DFT (PBE) gives BaCuTeF in P4/nmm a volume per atom of 23.6 Å3/atom.